First-principles data

## Ni (Fm-3m), adsorbed atomic S on the (111) surface, unreconstructed, with the B step (close-packed, with a triangular microfacet), on the vicinal (332) surface with terraces 11.3 Å wide, one S per 7.3 Å of step, with S at the step, bonded to 1 Ni of the step's foot, 2 Ni of the step's edge and 2 Ni of the terrace
r²SCAN+rVV10 on rescaled PBEsol geometries results
local magnetic moment on S: 0.1 μB